With r2SCAN+D4, we obtain for BSeBr in Cc a crystallographic density Dx of 3.61 g/cm^3 and an energy relative to the most stable decomposition products of 57 meV per atom. With r2SCAN, we obtain for SbPSe3 in P3 a crystallographic density Dx of 4.59 g/cm^3, an energy relative to the most stable decomposition products of 93 meV per atom and a cohesive energy per atom of 2.81 eV/atom. With r2SCAN, we obtain for CoU2S5 in C2/c a crystallographic density Dx of 7.31 g/cm^3, an energy relative to the most stable decomposition products of 31 meV per atom, a cohesive energy per atom of 5.27 eV/atom and a density of states at the Fermi energy of 0.17 per eV per atom. Calculations on TlPbTe2Cl2 in P-1 with r2SCAN+rVV10 yield a crystallographic density Dx of 6.73 g/cm^3, an energy relative to the most stable decomposition products of 47 meV per atom, a cohesive energy per atom of 2.99 eV/atom and a density of states at the Fermi energy of 0.14 per eV per atom. With r2SCAN, we obtain for NaBa2IO6 in Fm-3m a crystallographic density Dx of 5.95 g/cm^3, an energy relative to the most stable decomposition products of -80 meV per atom and a cohesive energy per atom of 4.35 eV/atom. With r2SCAN+D4, we obtain for ordered ScBr1.5Cl1.5 in P31m a crystallographic density Dx of 3.16 g/cm^3 and an energy relative to the most stable decomposition products of 6 meV per atom. Calculations on Ca4Tl3H2 in I4/mmm with r2SCAN+rVV10 yield a crystallographic density Dx of 6.22 g/cm^3, an energy relative to the most stable decomposition products of 14 meV per atom, a cohesive energy per atom of 2.87 eV/atom and a density of states at the Fermi energy of 0.48 per eV per atom. With r2SCAN+rVV10, we obtain for SrPbCl4 in Pmn21 a crystallographic density Dx of 4.73 g/cm^3, an energy relative to the most stable decomposition products of -1 meV per atom and a cohesive energy per atom of 3.91 eV/atom. With r2SCAN, we obtain for Sr2(O2)F2 in C2/m a crystallographic density Dx of 4.52 g/cm^3 and a cohesive energy per atom of 4.98 eV/atom. With PBEsol, we obtain for Th3C2As in P-3m1 a crystallographic density Dx of 10.40 g/cm^3 and a density of states at the Fermi energy of 0.36 per eV per atom. Calculations on Rh3Te4 in Cmce with r2SCAN+rVV10 yield a crystallographic density Dx of 8.80 g/cm^3, an energy relative to the most stable decomposition products of 78 meV per atom, a cohesive energy per atom of 4.29 eV/atom and a density of states at the Fermi energy of 0.80 per eV per atom. Calculations on LaSF in P4/nmm with r2SCAN yield a crystallographic density Dx of 5.50 g/cm^3, an energy relative to the most stable decomposition products of -43 meV per atom and a cohesive energy per atom of 6.05 eV/atom. As measured, it has a density of 5.54 g/cm³ (tetragonal PbFCl type, X-ray density). Calculations on TiCuSb in Cmcm with r2SCAN+rVV10 yield a crystallographic density Dx of 7.71 g/cm^3, a cohesive energy per atom of 4.17 eV/atom and a density of states at the Fermi energy of 0.346 per eV per atom. Calculations on wolframite-type ScNbO4 with PBEsol yield a crystallographic density Dx of 4.85 g/cm^3. With r2SCAN+rVV10, we obtain for Rb4Be3P3Br in P-6m2 a crystallographic density Dx of 2.67 g/cm^3, an energy relative to the most stable decomposition products of 295 meV per atom and a cohesive energy per atom of 3.01 eV/atom. With r2SCAN, we obtain for LaIrH2 in Cmcm a crystallographic density Dx of 9.83 g/cm^3, an energy relative to the most stable decomposition products of 15 meV per atom, a cohesive energy per atom of 4.64 eV/atom and a density of states at the Fermi energy of 0.14 per eV per atom.